Simulation summary

## NiAl5, (110) thin film, approximately 8 Å thick, with Cu on the outermost Al sites
MS-B86bl results
density of electronic states g(E) within roughly 0.2 eV on either side of the Fermi level: 0.417 states/eV per atom